Simulation summary

Sc5Co4Cu (P4/mmm, no. 123) was studied in PBEsol, where its elastic stiffness constant C33 equals 193.6 GPa, its elastic stiffness constant C44 equals 54.89 GPa, its ν_H equals 0.305, its longitudinal acoustic velocity (polycrystalline average) equals 5.783 km/s, its polycrystalline transverse sound velocity equals 3.060 km/s and its Θ_D (elastic) equals 413.8 K.
ScPdAg4 (F-43m, no. 216) was studied in BLYP, where its N(E) within ~0.2 eV of E_F equals 0.764 states/eV per atom.
Within rev-vdW-DF2, InSBr (P3m1, no. 156) is found to have a formation enthalpy of -0.86 eV per atom.
Within rev-vdW-DF2, GaAsSiS (P3m1, no. 156) is found to have an elastic stiffness constant C13 of 14.12 GPa, an elastic stiffness constant C33 of 28.38 GPa, an elastic stiffness constant C44 of 10.27 GPa and a ν_H of 0.236.
Within HSE06, GeSiS2Se2 (C2, no. 5) is found to have a formation enthalpy of -0.48 eV per atom.
ScRh2NiB (P4/mmm) was studied in MS0, where its volume per atom equals 12.9 Å³ per atom.
Within r²SCAN, In2Al2AsSb3 (P3m1, no. 156) is found to have a formation enthalpy of -0.28 eV per atom.
La2PdZnAs2O2 (P-4m2, no. 115) (+1.6% axial strain in the [100] direction) was studied in PBEsol, where its volume per atom equals 18.2 Å³ per atom.
MoP (P-6m2) (+4.5% shear strain between [0001] and [11-20]) was studied in HSE06, where its frequency of the lowest Γ-point optical mode (negative values denote imaginary frequencies) equals 378.7 cm⁻¹.
Within MACE-MPA-0+D3(BJ) (machine-learned potential), Rb2SiGeH6 (Pm, no. 6) is found to have a volume per atom of 17.7 Å³ per atom.
In2Al2N3As (Pm, no. 6) (under biaxial strain of -2% in the (001) plane) was studied in r²SCAN, where its calculated energy band gap equals 0.00 eV.
Within optB88-vdW, ordered Sn0.25Si0.375Ge0.375 (Cm, no. 8) (remark: doubtful: it includes the strain energy of another functional's geometry) is found to have a SnSi3–SnGe3 mixing energy (Cm endmembers as reference) of -0.935 meV atom⁻¹.
Within r2SCAN+SOC, TiNb2Ta2N5 (P3m1, no. 156) (cell parameters taken from TiNb2Mo2N5) is found to have a calculated energy band gap of 0.00 eV.
Ga3B3As4Sb2 (P3m1, no. 156) was studied in PET-OMat-S (machine-learned potential), where its frequency of the lowest Γ-point optical mode (negative values denote imaginary frequencies) equals 37.59 cm⁻¹.
LaYSeTe (R3m, no. 160) was studied in HSE12s, where its N(E) within ~0.2 eV of E_F equals 0.358 states/eV per atom and its Fermi-surface average of v_F equals 4.981 10⁵ m/s.
ZrIr2Ni (P4/mmm, no. 123) was studied in PET-OMat-S (machine-learned potential), where its volume per atom equals 15.0 Å³ per atom.
Within r²SCAN, Cd4HgSe2Te3 (R3m) is found to have a harmonic average of the effective mass of holes over crystal directions of 0.135 m₀.
Within LDA, C2H3AgClN (P21/m, no. 11) is found to have a volume per atom of 11.9 Å³ per atom.
Within EAM (force field), L12 Pd3Ag (under biaxial strain of -0.75% in the (001) plane) is found to have a frequency of the lowest Γ-point optical mode (negative values denote imaginary frequencies) of 123.9 cm⁻¹.
Within r²SCAN, Ga3AlAsSb3 (Pmm2) (-2.4% biaxial strain in the (100) plane) is found to have a lattice parameter a of 4.323 angstrom, a lattice constant b of 8.328 angstrom, a lattice parameter c of 5.862 angstrom, a mass density of 5.322 g/cm³, a mean nearest-neighbour (NN) spacing of 2.529 angstrom and a shortest Ga–neighbor distance in the first coordination shell of 2.448 angstrom.
PtAg2In (I-4m2) was studied in LDA (remark: doubtful: it relaxed to a cell whose proportions differ from the given one's by over 8%), where its formation enthalpy equals -0.20 eV per atom.
BeSiSb2 (I-42d) was studied in HSE06, where its formation enthalpy equals 0.01 eV per atom.
Within PBEsol, CaCu4As2 (R-3m, no. 166) (sheared by +6.75% between the [0001] and [1-100] axes) (remark: without LO-TO splitting) is found to have a maximum zone-center phonon frequency (no LO-TO splitting) of 243 cm⁻¹.
CaSb2S3O (Cm, no. 8) was studied in r²SCAN, where its mean radius of the first coordination shell around the antimony site equals 2.599 angstrom.
SrZrO3 (R-3c, no. 167) was studied in M05-2X, where its calculated smallest valence-to-conduction band gap at the same k-point equals 8.764 eV.
In experiments on SrTiO3 (Pm-3m), the density is 5.123 g/cm³ (298 K). SrTiO3 (R3c, no. 161) was studied in r²SCAN, where its mass density equals 5.098 g/cm³, its mean nearest-neighbour (NN) spacing equals 2.057 angstrom, its lattice parameter a equals 5.529 angstrom, its lattice parameter c equals 13.54 angstrom and its average nearest-neighbor distance at the 6-coordinate Sr site equals 2.685 angstrom.
Within PBEsol, GeSi4C5 (I-4m2) is found to have a volume per atom of 10.6 Å³ per atom.
MoGeO2 (R-3m, no. 166) (-3% [11-20] uniaxial strain, lateral dimensions fixed) was studied in PBEsol+DMFT, where its largest long-lived d-shell local moment in the paramagnetic state equals 0.118 μ_B, its largest equal-time local magnetic moment of any d shell equals 1.623 μ_B and its mass enhancement m*/m equals 1.109.
Experiment gives GeO2 (P42/mnm) a density of 6.239 g/cm³ (tetragonal, 298 K) and a = 4.395, c = 2.852 Å (argutite (tetragonal)). Within r²SCAN, rutile GeO2 (P42/mnm, no. 136) is found to have a mass density of 6.223 g/cm³, a mean nearest-neighbour (NN) spacing of 1.877 angstrom, a lattice parameter a of 4.411 angstrom, a lattice parameter c of 2.870 angstrom and an average nearest-neighbor distance at the 6-coordinate Ge site of 1.888 angstrom.
Sr2Sc (I4/mmm, no. 139) was studied in PBEsol (remark: without LO-TO splitting), where its maximum zone-center phonon frequency (no LO-TO splitting) equals 149 cm⁻¹.
Hf2Se4IBr3 (P1) was studied in r2SCAN+D3(BJ), where its harmonic average of the effective mass of holes over crystal directions equals 1.844 m₀, its maximum zone-centre vibrational frequency of the computational cell equals 317.6 cm⁻¹ and its HfSe2I2–HfSe2Br2 mixing energy (C2/m endmembers as reference) equals 6.352 meV atom⁻¹.
Within HISS, HfNbMoN3 (P312, no. 149) is found to have a volume per atom of 10.6 Å³ per atom.